DFT results

Crystal, System, Functional, Computed smallest direct gap [eV]
InSe, sheet, HSE06@PBE, 2.470
phoenicochroite (CrPb2O5), [100] axis strained uniaxially by +0.8%, GGA-PBEsol, 1.885